Simulation summary

Crystal & Symmetry & Theory & Rigidity modulus [GPa] & E-modulus [GPa] \\
\hline
Hf3Ag4S8 & P213 & r2SCAN & 20 & 55 \\
SrMn(CO3)2 & P63/m & r2SCAN+U & 24 & 65 \\
BaLuYTiO6 & Pc & r2SCAN & 77 & 200 \\
Ti3FeCu3TbO12 & R-3 & r2SCAN+U & 121 & 307 \\
Zr7Li2S9 & P3m1 & PBEsol & 63 & 156 \\
BiTi3 & R-3c & PBEsol & 33 & 90 \\
Ge31Si & P3m1 & r2SCAN & 56 & 133 \\
NbTa3Tl2O11 & C2/c & r2SCAN & 53 & 146 \\
MgPb4SeS4 & I4/m & r2SCAN+rVV10 & 27 & 68 \\
BeTaBO5 & P4/nmm & r2SCAN & 95 & 246 \\
Hf4B2BiS & P-6m2 & r2SCAN & 89 & 219 \\
InKP2 & P21 & r2SCAN+rVV10 & 15 & 40 \\
NaSbTeO6 & P312 & r2SCAN+rVV10 & 39 & 100 \\
Ag2Mg2FeP3O12 & C2/c & r2SCAN+U & 57 & 149 \\
NiBaC2 & P41 & r2SCAN+rVV10 & 49 & 126 \\
NiO2 & C2/m & r2SCAN & 84 & 212 \\
RaPo & Fm-3m & r2SCAN & 15 & 37 \\
LiZr4Rh4Cu3Sn4 & P-43m & r2SCAN+rVV10 & 43 & 118 \\
ZrMo6S8 & P-1 & r2SCAN & 46 & 118 \\
Ta4CN3 & Pm-3m & r2SCAN & 157 & 410 \\
Pb3Ac & Cmcm & r2SCAN & 23 & 59 \\
NbHfONS2 & R3m & r2SCAN+rVV10 & 37 & 92 \\
SnPdTh & F-43m & r2SCAN & 45 & 117 \\
TaTi2Cu4LaO12 & P-1 & r2SCAN+U & 91.4 & 239 \\